harmonic transition-state theory on RPBE//rev-vdW-DF2 predicts that the step MoH2* + H* → MoH* + H2* on Mo5Si3(110) with Si termination (remark: a much lower path may exist) has a log10 k_fwd (s⁻¹ per site, unit coverages) at 200 °C of -8.0, a log10 k_fwd (s⁻¹ per site, unit coverages) at 300 °C of -4.4, a log10 k_fwd (s⁻¹ per site, unit coverages) at 400 °C of -1.8 and a log10 of the site-normalized backward rate constant in s⁻¹ at unit coverages, 300 °C of -1.0.

optB86b-vdW on r2SCAN geometries predicts that V on W's site in WSi2 (I4/mmm) (remark: not checked against measurements; may not be converged with the cell's size) has a dissolution energy of V with elemental bulk V and W as reference states of -0.47 eV.

DD-r2SCAN gives Ge on the Zn site in zinc-blende ZnSe (F-43m) (spin magnetic moments of 1 and 0 μB in charge states +1 and 0, respectively) (remark: such barriers missed their lab check, and real ones can be far lower) an activation barrier for capture of an electron at charge +1, Marcus model of 0.45 eV, a hole capture barrier E_b (classical, CCD, initial charge state q = 0) of 0.93 eV and a Marcus hole-capture barrier, q = 0 of 0.57 eV.

DD-r2SCAN predicts that Tc on Zn's site in wurtzite ZnO (P63mc) (net spin 2 μB at charge +3 and 1 μB at charge +2) (remark: the spin is unsure; from an extrapolated curve; such barriers missed their lab check, and real ones can be far lower) has a ΔE_b for electron capture, q = +3 (classical, from potential energy curves along the configuration coordinate) of 0.13 eV.

r2SCAN+rVV10 gives the band of the C-C stretch of CH bonded to two C (mixed with the bend of CH bonded to two C; the 2nd highest in wavenumber of 4 such; one mode per cell) at the reacting site after the step Si-H* + SiPh(OMe)3 → Si-SiPh(OMe)2* + MeOH on (2×1)-reconstructed Si(100) surface with each dimer atom capped by a single H (lateral cell size 1.2 nm²) (remark: not checked against measurements; the product may have lower forms) an absolute IR intensity A per cell (E-field perpendicular to the surface) of 0.0 km/mol.

r2SCAN on r2SCAN+rVV10 geometries predicts that a surface N atom (bonded to 2 H and 2 Si; donating an H bond to Br; 0.1 Å below the adsorbate-free surface's top heavy atom) beside reacted HBr (split into Br (with no bond to the surface) and H (on N)) on β-Si3N4(0001) with 6.0 Si-H and 6.0 NH per nm² (coverage 0.67 per nm²) (remark: other products may be lower) has a ground-state q_Bader(N) of -1.80 e and a Bader atomic charge q(N) in the core-hole final state, hole charge counted of -1.55 e.

r2SCAN with semicore states gives an In atom (bonded to 6 O at 2.11 to 2.32 Å) in amorphous oxide with a metal composition of In:Ga:Zn = 1:2:1 (undefected host, quenched structure no. 6) (remark: such values missed their lab check, which had only other elements; a learned potential made the glass) a C_Q (e²qQ/h) of ¹¹⁵In of -221 MHz.

HSE06 on r2SCAN geometries gives an O atom (bonded to 2 Ga and 1 Zn; to 2 Ga and 2 Zn without the defect; 2.08 Å from the defect) at an O vacancy (charge 0; the missing O was bonded to 3 Ga; nearest metals Ga at 1.5 Å, Ga at 1.6 Å, Ga at 2.2 Å, Ga at 3.1 Å and Zn at 3.5 Å) in a-Ga-Zn-O (cation ratio Ga:Zn = 5:1) (remark: such values missed their lab check; a learned potential made the glass) a C_Q(¹⁷O) of 4.89 MHz.